Relaxed structures from a DFT study of an O vacancy near the interface of Si2N2O on Si(001)

They can include metastable forms and reference structures, such as a clean host or a free molecule. Learned potentials proposed many of the starting structures, and made any amorphous part.

A periodic cell (H8N50O24Si161), relaxed in HSE06:
243
Lattice="11.5491 0 0 0 11.5491 0 -0.0578 0.2343 28.0609" pbc="T T T"
N 11.322 0.234 0.143
O 7.333 7.49 0.098
N 3.495 3.318 0.353
Si 9.501 3.908 0.722
Si 6.538 11.5 0.675
Si 1.372 0.329 0.877
Si 5.088 3.688 0.932
Si 5.87 7.633 0.859
Si 1.356 7.754 0.902
Si 9.703 0.103 0.966
Si 10.471 7.804 1.011
Si 2.071 4.013 1.124
Si 1.888 9.803 2.03
Si 5.816 1.812 2.123
Si 9.622 5.864 2.092
Si 5.956 9.65 2.093
Si 9.533 2.06 2.249
Si 5.577 5.71 2.188
Si 9.758 9.684 2.251
Si 1.671 2.08 2.402
Si 1.919 5.97 2.359
Si 7.639 5.814 3.449
Si 3.891 9.762 3.373
Si 3.803 1.917 3.487
Si 7.633 1.995 3.597
Si 11.476 5.774 3.602
Si 7.783 9.622 3.565
Si 0.093 9.749 3.616
Si 11.366 2.044 3.744
Si 3.821 5.93 3.692
Si 3.827 0.046 4.887
Si 3.834 3.883 4.871
Si 7.676 3.942 4.904
Si 7.684 7.708 4.911
Si 11.537 7.766 4.918
Si 3.864 7.902 4.913
Si 7.702 11.583 4.911
Si 11.518 0.077 5.014
Si 11.484 3.948 5.055
Si 1.93 0.076 6.302
Si 5.76 0.065 6.255
Si 1.936 3.902 6.282
Si 5.745 3.94 6.253
Si 9.548 3.941 6.343
Si 1.927 7.792 6.277
Si 5.77 7.807 6.298
Si 9.607 7.753 6.298
Si 9.583 11.598 6.335
Si 5.767 2.013 7.612
Si 1.95 5.837 7.624
Si 5.741 5.847 7.64
Si 1.93 2.001 7.66
Si 9.588 1.998 7.669
Si 9.595 5.847 7.696
Si 1.906 9.704 7.662
Si 5.768 9.729 7.664
Si 9.584 9.68 7.686
Si -0.012 2.006 9.002
Si 3.857 2.029 9.001
Si 7.664 2.011 9.016
Si 0.019 5.81 8.992
Si 3.838 5.831 9.03
Si 7.657 5.84 9.032
Si -0.013 9.697 9.026
Si 3.838 9.723 9.026
Si 7.665 9.728 9.055
Si 0.016 7.733 10.333
Si -0.009 0.1 10.371
Si 3.85 0.133 10.375
Si 7.67 0.124 10.412
Si 0.005 3.905 10.405
Si 3.831 3.911 10.426
Si 7.672 3.906 10.416
Si 3.847 7.773 10.352
Si 7.655 7.773 10.362
Si 9.621 7.741 11.644
Si 9.623 0.113 11.735
Si 1.924 0.168 11.728
Si 1.932 7.767 11.704
Si 5.748 7.754 11.732
Si 5.742 0.139 11.783
Si 1.907 3.902 11.822
Si 5.75 3.889 11.802
Si 9.621 3.898 11.768
Si 1.928 9.75 12.965
Si 5.741 9.706 13.027
Si 9.636 9.666 12.962
Si 5.761 5.83 13.116
Si 1.935 5.876 13.122
Si 9.583 5.868 13.058
Si 9.667 1.988 13.187
Si 1.904 1.997 13.268
Si 5.739 2.016 13.269
Si 7.713 9.608 14.275
Si 3.8 9.701 14.349
Si 0.015 9.828 14.283
Si 11.5 5.994 14.388
Si 7.752 1.958 14.55
Si 3.869 5.804 14.513
Si 7.686 5.805 14.47
Si -0.02 2.038 14.696
Si 3.805 1.982 14.715
Si 3.793 7.804 15.727
Si 7.609 7.772 15.744
Si -0.014 7.997 15.667
Si 7.728 11.429 15.706
Si 0.002 4.19 15.845
Si 7.82 3.921 15.902
Si 3.83 11.437 15.922
Si 11.46 11.489 15.948
Si 3.824 4 16.083
Si 9.568 8.233 16.916
Si 5.877 10.691 16.927
Si 1.861 7.851 17.077
Si 5.662 8.169 17.079
Si 5.911 3.663 17.242
Si 1.852 11.079 17.247
Si 9.732 4.431 17.311
Si 1.807 4.633 17.311
Si 9.457 11.153 17.298
N 1.689 6.29 18.019
N 1.913 9.425 17.975
N 9.138 9.584 18.075
O 9.608 0.918 18.312
N 6.124 2.187 18.265
H 10.021 3.343 18.266
O 5.321 7.243 18.434
O 1.508 3.473 18.451
Si 9.767 6.587 18.458
N 1.945 0.623 18.596
N 6.296 4.676 18.645
Si 6.219 0.504 18.752
N 8.26 7.159 19.089
Si 1.713 2.174 19.387
Si 5.484 5.957 19.436
Si 6.649 3.247 19.525
Si 8.313 8.847 19.483
N 11.022 7.055 19.627
N 4.897 11.232 19.621
Si 3.336 0.328 19.7
Si 9.008 1.491 19.721
Si 1.107 6.543 19.666
Si 1.672 9.437 19.678
N 7.565 0.514 19.912
H 7.891 6.671 19.898
O 6.834 9.401 19.935
N 3.348 2.03 19.956
N 8.243 3.054 20.023
N 4.088 5.115 20.014
O 0.1 9.657 20.044
N 2.105 7.887 20.331
N 2.562 10.597 20.594
Si 4.09 3.392 20.653
Si 10.858 8.397 20.717
N 0.699 2.449 20.842
O 5.681 3.094 20.84
N 1.297 5.29 20.763
O 6.26 6.457 20.835
Si 5.522 10.007 20.755
N 9.241 8.791 20.942
Si 2.95 5.434 21.241
N 4.731 8.579 21.427
Si 10.69 2.023 21.461
Si 7.483 0.338 21.611
Si 8.408 3.294 21.737
Si 1.258 3.852 21.739
O 10.023 3.514 21.825
N 2.982 3.828 21.84
Si 3.078 8.106 21.793
N 6.027 11.124 22.006
Si 5.904 7.441 22.106
H 7.646 4.437 22.217
O -0.032 8.172 22.185
Si 2.429 10.751 22.269
N 8.718 10.977 22.326
N 8.029 1.768 22.507
N 3.049 6.554 22.5
Si 8.684 9.29 22.476
N 7.165 8.473 22.733
O 3.61 11.693 22.747
O 1.077 11.411 22.792
N 2.582 9.229 22.975
N 10.727 1.385 23.123
Si 5.127 0.309 23.234
Si 9.134 0.708 23.406
N 5.15 2.02 23.381
H 6.021 2.527 23.418
N 0.763 4.23 23.408
N 5.37 6.389 23.472
H 6.78 8.818 23.612
Si 11.085 8.062 23.742
Si 0.783 1.078 23.819
N 2.173 2.113 23.933
O 7.931 6.071 23.88
N 10.512 6.492 23.945
N 9.727 9.124 23.909
Si 3.76 5.96 23.98
Si 3.842 2.59 24.283
N 3.467 4.301 24.408
Si 11.29 5.082 24.402
Si 1.86 3.668 24.641
Si 6.512 5.981 24.625
Si 2.177 9.34 24.629
Si 9.193 5.944 24.837
N 0.864 8.2 24.839
N 5.408 11.351 24.831
H 1.752 10.68 24.911
N 8.52 11.567 24.902
N 9.848 4.354 25.02
H 5.191 10.415 25.146
O 6.539 4.488 25.253
Si 9.202 10.034 25.276
O 0.512 0.706 25.38
N 3.196 6.778 25.397
O 3.427 9.288 25.735
N 0.676 5.502 25.838
O 6.421 7.132 25.776
Si 1.5 6.964 25.858
N 4.11 2.073 25.953
Si 5.41 0.985 26.068
N 6.856 1.961 26.137
O 8.078 9.191 26.106
N 9.781 1.743 26.313
N 1.622 3.223 26.316
O 8.898 6.686 26.252
O 10.403 10.489 26.281
Si 8.248 0.983 26.364
Si 9.749 3.435 26.448
Si 10.965 0.48 26.515
Si 6.872 3.624 26.609
Si 7.688 7.714 26.606
Si 3.528 7.934 26.644
Si 2.929 2.427 27.131
Si 0.793 4.405 27.235
N 8.366 3.878 27.377
N 1.968 7.648 27.382
O 5.439 11.688 27.469
O 5.784 4.217 27.601
N 10.783 3.986 27.688
O 4.686 8.013 27.733
H 10.003 8.171 27.662
O 2.393 1.009 27.776
N 8.135 0.297 28.001

A periodic cell (H16N100O49Si322), relaxed in HSE06:
487
Lattice="11.5491 11.5491 0 -11.5491 11.5491 0 -0.0578 0.2343 28.0609" pbc="T T T"
O -4.215 7.48 0.095
O 7.339 7.499 0.1
N -0.224 11.783 0.15
N -0.224 0.225 0.163
N -8.048 14.872 0.373
N 3.501 14.868 0.355
Si -2.048 3.91 0.727
Si -5.009 11.5 0.682
Si 6.539 11.499 0.672
Si -2.044 15.458 0.728
Si -5.675 7.628 0.859
Si 5.878 7.637 0.863
Si 1.359 7.759 0.911
Si -10.172 11.877 0.893
Si 1.376 11.879 0.881
Si -6.453 15.242 0.942
Si 5.093 15.236 0.936
Si 1.357 19.305 0.904
Si -1.077 7.803 1.014
Si -1.844 11.652 0.973
Si 9.702 11.65 0.977
Si -1.077 19.355 1.014
Si 2.076 4.017 1.144
Si 2.076 15.562 1.127
Si -9.656 9.8 2.037
Si 1.891 9.806 2.036
Si -1.928 5.864 2.096
Si -5.591 9.646 2.094
Si 5.957 9.653 2.096
Si -5.732 13.36 2.128
Si 5.814 13.357 2.123
Si -1.925 17.415 2.096
Si 5.584 5.714 2.193
Si 5.581 17.257 2.191
Si -2.018 2.06 2.254
Si -1.79 9.683 2.254
Si -2.014 13.609 2.254
Si -1.792 21.231 2.258
Si 1.672 2.081 2.414
Si 1.919 5.977 2.37
Si 1.674 13.63 2.405
Si 1.919 17.521 2.36
Si -7.653 9.759 3.377
Si 3.894 9.762 3.377
Si -3.91 5.814 3.454
Si -7.744 13.465 3.492
Si 3.803 13.465 3.489
Si -3.907 17.364 3.454
Si -0.074 5.774 3.606
Si -3.765 9.62 3.567
Si 7.782 9.622 3.569
Si 0.093 9.749 3.618
Si -3.915 13.543 3.599
Si 7.63 13.543 3.597
Si -0.071 17.323 3.604
Si 0.094 21.297 3.619
Si -0.187 2.042 3.748
Si 3.825 5.932 3.694
Si -0.181 13.592 3.745
Si 3.821 17.479 3.691
Si -3.876 3.94 4.905
Si 3.834 3.883 4.872
Si -3.866 7.707 4.914
Si -0.015 7.767 4.919
Si -7.685 7.899 4.915
Si 3.864 7.902 4.916
Si -7.72 11.593 4.889
Si -3.848 11.582 4.912
Si 3.827 11.595 4.889
Si 7.7 11.584 4.913
Si 3.833 15.431 4.87
Si -3.873 15.49 4.905
Si -3.866 19.257 4.915
Si -0.013 19.315 4.919
Si -0.032 0.075 5.017
Si -0.033 11.626 5.015
Si -0.069 3.946 5.056
Si -0.065 15.496 5.055
Si -2.004 3.94 6.343
Si 1.932 3.896 6.277
Si -5.781 7.806 6.3
Si -1.945 7.753 6.299
Si 1.924 7.788 6.275
Si 5.768 7.806 6.3
Si -9.62 11.622 6.301
Si -5.79 11.612 6.257
Si -1.967 11.597 6.335
Si 1.927 11.623 6.3
Si 5.758 11.613 6.256
Si 9.582 11.598 6.336
Si 1.935 15.448 6.279
Si -5.804 15.487 6.252
Si -2 15.488 6.341
Si 5.744 15.489 6.252
Si -1.943 19.302 6.298
Si 1.926 19.338 6.276
Si 1.941 5.83 7.617
Si 5.738 5.844 7.638
Si -5.784 13.56 7.612
Si 5.763 13.561 7.611
Si 1.948 17.383 7.621
Si 5.738 17.395 7.64
Si -1.96 5.845 7.694
Si -9.645 9.702 7.661
Si -5.784 9.727 7.666
Si -1.969 9.679 7.687
Si 1.899 9.701 7.659
Si 5.764 9.727 7.664
Si 9.581 9.679 7.686
Si -9.621 13.547 7.658
Si -1.963 13.546 7.668
Si 1.926 13.549 7.656
Si 9.586 13.546 7.669
Si -1.957 17.394 7.692
Si -0.014 2.004 8.999
Si -3.897 5.839 9.031
Si 0.012 5.805 8.988
Si 3.827 5.82 9.017
Si -7.714 9.721 9.025
Si -0.018 9.693 9.024
Si 3.831 9.72 9.019
Si -7.695 13.574 8.999
Si -3.887 13.557 9.015
Si -0.015 13.552 8.999
Si 3.851 13.578 8.996
Si 7.66 13.558 9.014
Si -3.895 17.385 9.027
Si 0.016 17.354 8.986
Si 3.833 17.381 9.026
Si -0.016 21.245 9.022
Si -3.887 9.725 9.056
Si 7.661 9.725 9.052
Si 0.006 7.727 10.33
Si 3.828 7.76 10.331
Si 0.015 19.277 10.324
Si -0.011 0.098 10.367
Si -0.001 3.902 10.403
Si -7.704 7.771 10.351
Si -3.898 7.771 10.364
Si 7.65 7.768 10.356
Si -0.015 11.645 10.367
Si -7.703 11.679 10.374
Si -3.883 11.671 10.412
Si 3.84 11.68 10.366
Si 7.664 11.671 10.407
Si -7.725 15.455 10.422
Si -3.882 15.454 10.414
Si 0 15.452 10.4
Si 3.823 15.461 10.42
Si 7.666 15.455 10.414
Si -1.935 7.735 11.646
Si -1.928 19.284 11.632
Si 5.725 7.732 11.702
Si -5.806 7.753 11.735
Si 1.922 7.76 11.696
Si -9.629 11.717 11.726
Si -1.931 11.657 11.732
Si 1.916 11.714 11.722
Si 9.618 11.66 11.727
Si 1.927 19.317 11.698
Si -1.934 3.896 11.765
Si 1.9 3.899 11.818
Si -5.811 11.683 11.783
Si 5.732 11.683 11.77
Si -5.807 15.432 11.796
Si -1.932 15.444 11.764
Si 5.74 15.44 11.793
Si 1.9 15.452 11.817
Si -1.913 21.209 12.945
Si -9.627 9.75 12.961
Si -5.813 9.704 13.032
Si -1.921 9.662 12.961
Si 1.913 9.744 12.955
Si 5.702 9.681 12.981
Si -1.971 5.862 13.062
Si 1.927 5.872 13.118
Si -5.801 17.373 13.108
Si -1.968 17.416 13.052
Si 1.928 17.427 13.114
Si 5.756 17.376 13.117
Si -1.889 1.985 13.18
Si -1.888 13.534 13.182
Si -9.652 13.546 13.267
Si 1.893 13.545 13.26
Si -5.816 13.562 13.265
Si 5.725 13.565 13.252
Si 7.675 9.552 14.196
Si -3.841 9.601 14.279
Si -7.758 9.706 14.349
Si 3.782 9.693 14.334
Si 0.006 9.824 14.279
Si 0.011 21.382 14.279
Si -0.052 5.99 14.39
Si -0.052 17.547 14.383
Si -3.868 5.792 14.474
Si 3.86 5.798 14.509
Si -3.803 13.5 14.542
Si 7.734 13.498 14.526
Si -3.871 17.343 14.453
Si 3.86 17.359 14.505
Si -0.028 2.041 14.691
Si -7.749 13.533 14.714
Si 3.794 13.531 14.702
Si -0.027 13.589 14.69
Si 7.664 11.373 15.586
Si -3.939 7.762 15.749
Si 3.782 7.801 15.718
Si -0.018 7.995 15.665
Si -3.827 11.425 15.706
Si -3.947 19.311 15.72
Si 3.786 19.358 15.725
Si -0.017 19.552 15.662
Si 0 15.744 15.84
Si -3.737 3.9 15.905
Si 0.003 4.189 15.851
Si -7.731 11.443 15.925
Si 3.809 11.433 15.903
Si -0.098 11.489 15.941
Si -3.733 15.465 15.887
Si -0.099 23.046 15.946
Si 3.821 3.999 16.09
Si 3.81 15.553 16.07
Si -1.981 8.226 16.921
Si -5.682 10.694 16.927
Si 5.854 10.684 16.89
Si -1.994 19.785 16.897
Si 1.856 7.852 17.078
Si -5.891 8.173 17.075
Si 5.658 8.171 17.055
Si 1.857 19.414 17.078
Si 1.839 11.082 17.242
Si 9.37 11.128 17.158
Si -5.633 15.214 17.237
Si 5.888 15.214 17.228
Si -1.819 4.424 17.315
Si 1.806 4.633 17.324
Si -9.705 11.102 17.264
Si -2.095 11.151 17.296
Si -1.824 15.987 17.298
Si 1.802 16.19 17.308
N 1.689 6.293 18.024
N 1.906 9.429 17.974
N 9.104 9.6 18.039
O 9.277 12.56 17.998
N 1.686 17.847 18.016
N 1.914 20.99 17.979
N -2.416 9.581 18.074
H -1.498 3.354 18.28
O -1.934 12.461 18.315
N -5.412 13.74 18.263
N 6.073 13.736 18.257
H -1.535 14.899 18.251
O -6.237 7.25 18.431
O 5.333 7.248 18.415
O 1.501 15.032 18.45
Si -1.784 18.147 18.446
O 1.503 3.486 18.478
Si -1.778 6.581 18.466
N -9.591 12.2 18.612
N 1.926 12.178 18.589
N -5.224 16.232 18.631
N 6.277 16.228 18.632
Si 6.151 12.04 18.721
Si -5.325 12.056 18.753
N -3.286 7.156 19.092
N -3.289 18.719 19.078
Si 1.743 2.199 19.422
Si 5.514 5.968 19.42
Si 1.702 13.73 19.382
Si 5.472 17.511 19.431
Si -3.236 8.845 19.486
Si 8.304 8.862 19.464
Si 8.838 13.012 19.48
Si -4.872 14.804 19.514
Si 6.613 14.799 19.512
N -0.524 7.033 19.647
N -6.647 11.235 19.626
N 4.855 11.21 19.597
N -0.531 18.613 19.617
Si 1.12 6.543 19.678
Si 1.661 9.44 19.678
Si -8.202 11.891 19.712
Si 3.307 11.876 19.699
Si -2.532 13.034 19.724
Si 1.104 18.102 19.664
Si 1.673 20.998 19.683
H -3.661 6.669 19.899
O -4.714 9.402 19.94
O 6.819 9.395 19.92
N 7.491 12.029 19.871
N -3.98 12.065 19.914
H -3.641 18.24 19.9
N 4.12 5.126 19.995
O 0.086 9.645 20.035
N -8.164 13.599 19.965
N 3.335 13.58 19.955
N -3.283 14.603 20.018
N 8.22 14.565 19.964
N 4.076 16.668 20.011
O 0.101 21.21 20.041
N 2.108 7.897 20.335
N 2.107 19.444 20.33
O 10.116 12.728 20.432
N -8.99 10.613 20.602
N 2.532 10.606 20.599
Si -0.693 8.386 20.723
Si 5.516 10.013 20.742
Si 4.075 14.944 20.651
Si -7.415 14.96 20.659
Si -0.698 19.956 20.708
N 1.352 5.299 20.776
O -5.297 6.46 20.828
Si -6.023 10.012 20.762
N 0.694 14.004 20.841
O -5.827 14.659 20.839
O 5.668 14.65 20.838
N 1.288 16.85 20.765
O -5.277 18.022 20.828
N 0.813 2.484 20.933
N -2.309 8.785 20.947
N -2.315 20.354 20.926
Si 3.007 5.466 21.236
Si 2.942 16.991 21.243
N -6.818 8.585 21.431
N 4.731 8.59 21.426
Si -0.858 13.571 21.469
Si -0.705 2.068 21.579
Si -4.064 11.89 21.613
Si 7.492 11.886 21.586
Si -3.12 3.259 21.674
Si -3.134 14.846 21.735
Si 1.25 15.409 21.739
O -1.51 3.492 21.771
Si 1.351 3.891 21.787
Si 3.081 8.125 21.798
O -1.52 15.064 21.833
N 2.972 15.383 21.84
Si 3.078 19.663 21.794
N 3.069 3.873 21.874
N -5.52 11.13 22.012
N 6.026 11.135 21.984
H -3.862 4.429 22.125
Si -5.646 7.441 22.104
Si 5.908 7.45 22.102
O -0.028 8.176 22.192
H -3.894 15.991 22.209
O -0.041 19.721 22.177
Si -9.121 10.765 22.277
Si 2.424 10.761 22.274
N -2.83 10.978 22.33
N 8.709 10.979 22.335
N 3.069 6.577 22.505
Si -2.865 9.29 22.479
Si 8.685 9.296 22.47
N -3.516 13.32 22.508
N 8.038 13.316 22.481
N 3.049 18.11 22.502
N -4.383 8.47 22.736
N 7.169 8.478 22.73
O 3.612 11.705 22.731
O -10.463 11.431 22.825
O 1.074 11.415 22.806
O -7.936 11.707 22.751
N -8.969 9.238 22.975
N 2.586 9.243 22.984
N -0.822 12.937 23.132
N -0.796 1.418 23.198
Si -6.42 11.868 23.241
Si 5.131 11.866 23.219
N 0.8 4.259 23.43
Si -2.414 12.259 23.41
Si 9.139 12.266 23.399
N -6.389 13.579 23.396
N 5.153 13.576 23.377
H -5.513 14.08 23.427
H 6.025 14.084 23.402
N 0.763 15.78 23.412
N -6.176 6.387 23.468
N 5.381 6.395 23.471
H -4.77 8.811 23.615
H 6.787 8.822 23.61
Si -0.461 8.068 23.749
Si -0.463 19.613 23.738
Si 0.784 12.634 23.829
Si 0.812 1.085 23.877
O -3.612 6.049 23.871
N -1.821 9.126 23.914
N 2.177 13.664 23.937
O -3.611 17.624 23.882
N -1.033 18.042 23.947
N -1.818 20.677 23.905
Si 3.773 5.976 23.987
N -1.029 6.496 23.953
N -9.359 13.684 23.96
Si 3.764 17.511 23.98
Si 3.848 14.141 24.284
Si -7.689 14.157 24.303
N 3.486 4.319 24.442
Si -0.24 5.096 24.42
N 3.471 15.852 24.407
Si -0.257 16.632 24.407
Si -5.032 5.976 24.619
Si 2.18 9.351 24.638
Si 1.864 15.22 24.642
Si -5.029 17.534 24.627
Si 2.18 20.887 24.631
Si 1.88 3.69 24.677
Si -2.351 5.936 24.833
N 0.867 8.209 24.846
N -6.143 11.357 24.838
N 5.412 11.357 24.817
Si -2.352 17.497 24.842
N 0.868 19.747 24.834
H -9.795 10.674 24.925
H 1.75 10.69 24.922
N -3.028 11.569 24.907
N 8.53 11.577 24.901
N -1.679 4.352 25.025
N -1.698 15.906 25.027
H 5.204 10.419 25.13
H -6.363 10.421 25.151
Si -2.345 10.037 25.281
Si 9.208 10.042 25.271
O -5.002 16.043 25.259
O 6.539 16.037 25.256
N 3.202 6.798 25.4
O -10.992 12.255 25.437
O 0.515 12.265 25.391
N 3.198 18.326 25.398
O -8.116 9.285 25.733
O 3.428 9.305 25.746
O -5.12 7.135 25.764
O 6.427 7.138 25.778
N 0.678 17.051 25.842
N 0.688 5.511 25.858
Si 1.508 6.977 25.868
Si 1.502 18.514 25.859
N -7.43 13.631 25.972
N 4.117 13.623 25.953
O -3.465 9.191 26.113
O 8.085 9.199 26.103
Si -6.135 12.537 26.078
Si 5.418 12.534 26.061
N -4.689 13.513 26.145
N 6.865 13.511 26.138
O -2.651 6.68 26.246
N 1.631 3.233 26.342
O -1.143 10.492 26.284
N -1.767 13.294 26.321
N 9.795 13.29 26.327
N 1.629 14.776 26.318
O -2.646 18.241 26.255
O -1.14 22.041 26.277
Si -3.299 12.534 26.371
Si 8.258 12.535 26.368
Si -1.787 3.434 26.454
Si -0.582 12.032 26.523
Si 10.975 12.026 26.536
Si -1.797 14.987 26.454
Si -3.857 7.71 26.603
Si -4.673 15.177 26.616
Si 6.878 15.173 26.61
Si -3.855 19.271 26.607
Si 3.53 19.482 26.645
Si 3.534 7.95 26.651
Si 2.935 13.977 27.133
Si -8.612 13.98 27.153
Si 0.798 15.954 27.238
Si 0.799 4.415 27.257
N -3.175 3.878 27.376
N 1.975 7.659 27.391
N -3.179 15.431 27.384
N 1.969 19.2 27.382
O -6.106 11.685 27.474
O 5.448 11.682 27.459
O -5.763 15.769 27.607
O 5.793 15.765 27.607
N -0.76 3.99 27.699
O -6.861 8.009 27.734
O 4.693 8.022 27.738
H -1.542 8.166 27.664
N -0.761 15.536 27.694
H -1.544 19.725 27.665
O -9.147 12.562 27.795
O 2.397 12.56 27.778
N -3.412 11.846 28.007
N 8.139 11.846 28.004
